Simulation summary

- tetragonal germanium oxide, pair made of nitrogen incorporated on the oxygen sublattice and nitrogen incorporated on the oxygen sublattice, charge -1, spin 1/2, about C1 symmetry, nucleus: N with 3 Ge at 1.82 to 1.83 Å, part of the defect, 2.7 Å from the atom with the most spin: DFT-HSE06 net p spin on the atom (in its PAW sphere) 0.061 electrons
- sinoite (disilicon dinitride oxide), Ni_i migration, path: the lowest for long-range travel along one line, charge 0: DFT-HSE06 (remark: not checked against measurements) migration barrier 0.61 eV
- F diffusion along the coincidence interface of Rh(111) with N-terminated wurtzite AlN(000-1), matched at 4:3 surface cells, rotated by 30°, AlN strained by -0.1% and -0.1%: DFT-PBEsol (remark: the same calculation in r2SCAN missed its lab check; an idealized interface) activation energy including any defect formation (along [-101]) 1.75 eV, activation energy including any defect formation (along [1-21]) 1.75 eV, activation energy in the easiest direction minus the bulk's -0.72 eV, activation energy in the easiest direction minus the bulk's, plus the segregation energy -2.60 eV
- wet-etch reaction in which aqueous F⁻ breaks the Si-Si bond of silicon modeled as a SiH(SiH3)2-SiH3 cluster, 4 further explicit waters, etchant at 1 mol/L, an alternative to the lowest path found, associative path: PBE0-D3(BJ)/SMD//B3LYP-D4 (remark: this method missed its lab check) Gibbs energy barrier at 25 °C (largest rise from the reactants or any minimum reached first) 125.5 kJ/mol
- bare θ-TaN(0001), ending in Ta, surface Ta atom (bonded to 3 N, and to O and C of the adsorbate; level with the adsorbate-free surface's top heavy atom; Ta-N 2.22 to 2.27 Å, Ta-adsorbate O 2.09 Å, Ta-adsorbate C 2.36 Å) beside reacted acetic acid (split into C2H3O (on Ta), O (on Ta) and H (on Ta)), coverage 1.12 per nm²: RPBE ΔSCF on r2SCAN+rVV10 geometries (remark: its lab check passed, but had no case like this; the surface is metastable, as it has a lower form; its calibration, in a metal, may not carry over; other products may be lower) core-level Ta 4f7/2 binding energy (from the Fermi level, calibrated to one measured line) 23.22 eV
- GaN (0001) slab carrying 0.75 Cl per top Ga, reaction Ga* + Cl* + CH3SH(g) → Ga(SCH3)* + HCl(g) at a top Ga atom (originally bonded to 3 N and 2 Cl), 1.05 nm² cell: RPBE//r2SCAN+rVV10 (remark: not checked against measurements; the polar slab has an unscreened field) reaction energy of the ligand's uptake 0.11 eV
- amorphous Ga-Zn-O with Ga:Zn = 5:1, H atom (neighbours Ga at 1.62 Å (which has 3 O), Ga at 1.75 Å (4 O); nearest O at 2.46 and 2.52 Å; H at 2.13 Å) at an O vacancy holding two H (charge 0; as two H on metals; the missing O was bonded to 3 Ga; nearest metals Ga at 1.7 Å, Ga at 1.9 Å, Ga at 2.3 Å, Ga at 3.3 Å and Ga at 3.4 Å): HSE06 on r2SCAN geometries (remark: such values missed their lab check, which had only other elements; a learned potential made the glass) quadrupole coupling C_Q of ²H 0.089 MHz, field-gradient asymmetry η 0.33
- SnO2 (amorphous), one H2O molecule: PBE0-D3(BJ) on r2SCAN+rVV10 geometries (remark: not checked against measurements; a learned potential made the glass; for the intact gas, which may also react with the glass) solution energy at the lowest site (from the free gas, negative if bound, median over 5 cells) -0.79 eV